When zinc-blende Si<sub>0.5</sub>Ge<sub>0.5</sub> [F-43m] is calculated with PW91, the volume per atom is 22.5 Å3/atom.
When antiperovskite Ca3PbO [Pm-3m] is calculated with PBE+D3(BJ), the E<sub>f</sub> is -1.66 eV per atom.
When a neutral vacant Sn site (VSn) in NiAs-type SnCu (Cu-rich environment, 32 atoms per supercell) is calculated with r2SCAN+D3(BJ)-ATM (remark: doubtful), the formation enthalpy is 1.75 eV.
When magnesium hafnium titanium oxide (MgHfTiO<sub>5</sub>) [Amm2] is calculated with r²SCAN, the E<sub>f</sub> is -3.48 eV per atom.
When CsCl-type CoSi is calculated with GGA-PBEsol, the DOS within ~0.4 eV of E<sub>F</sub> is 0.701 states/eV per atom, the spin polarization near the Fermi level is -32.39 % and the maximum atom-resolved spin moment is 0.473 Bohr magnetons.
When sodium selenide (Na<sub>2</sub>Se<sub>3</sub>) [Cmc2<sub>1</sub>] is calculated with PET-MAD-S 1.6 (machine-learned potential), the lowest optical phonon frequency at Γ (imaginary shown as negative) is 10.71 cm^-1.
We ran r²SCAN on ordered YSc<sub>1.5</sub>Al<sub>1.5</sub>N<sub>4</sub> [Pmm2] (remark: doubtful) and found that its mean high-frequency relative permittivity is 7.820 and its mean long-wavelength refractive index is 2.796.
When a 2D form of 2H-NbS<sub>2</sub> (4 monolayers) is calculated with rev-vdW-DF2, the computed band gap E<sub>g</sub> is 0.00 eV. Experiment gives bulk NbS2 (2H, P63/mmc) a band gap of 0 eV (a metal, no gap).
When a (110) film of YCu (about 7 Å thick) is calculated with GGA-PBEsol, the DOS within ~0.2 eV of E<sub>F</sub> is 0.882 states/eV per atom.
When a neutral vacant Ga site (VGa) in A15 Mo<sub>3</sub>Ga (Mo-rich environment, 32 atoms per supercell) is calculated with MACE-MPA-0 (machine-learned potential), the formation enthalpy is 2.22 eV.
We ran GGA-PBE on ordered In<sub>0.6</sub>Ga<sub>0.4</sub>P<sub>0.4</sub>As<sub>0.6</sub> [R3m] and found that its incompressibility is 56 GPa.
We ran rev-vdW-DF2 on a 2D form of ordered W<sub>0.5</sub>Mo<sub>0.5</sub>O<sub>3</sub> [Pm] (1 layer thick) (remark: doubtful) and found that its IP is 8.34 eV.